| compound | space group | case | method | relative coherence contribution to the lattice thermal conductivity at 300 K (BTE, machine-learned potential) [%] | MLIP-BTE ratio of four-phonon to total scattering for heat-conducting modes at T = 300 K [%] | phonon MFP at 50% of cumulative κL at 300 K from the Boltzmann transport equation with an MLIP [nm] | BTE-calculated a-axis lattice thermal conductivity κL at T = 300 K using a machine learning potential (MLP) [W/m·K] | MLIP-based phonon thermal conductivity in the b direction at 300 K from Boltzmann transport theory [W/m·K] | lattice thermal conductivity κL in the c direction at 300 K from the phonon BTE with a machine learning interatomic potential [W/m·K] |
|---|---|---|---|---|---|---|---|---|---|
| orthorhombic calcium hafnate | #62 | temperature: 300 | Boltzmann equation in PET-MAD, on a structure that the potential relaxed and DFT didn't | 10.00 | 7.0 | 18.9 | 4.22 | 5.22 | 5.98 |